Q: What does r2SCAN meta-GGA give for BaLa2MnN4 [Cmcm]?
A: The electronic density of states at the Fermi level N(E_F) is 0.12 per eV per atom.

Task: estimate the r2SCAN+rVV10 result for C10H15N3O2 [P2/c, No. 13].
Answer: hole eff. mass (13° from c) 1.2 m_0 and hole effective mass at 13° from the normal to the bc plane 3.9 m_0